First-principles data

1. TaCr7 (I4/mmm, no. 139), under 6 GPa: LDA volume 11.4 Å³ per atom
2. CaMnO2 (P4/mmm, no. 123), collinear uudd ordering: PBEsol total magnetic moment per atom 0.00 μB/atom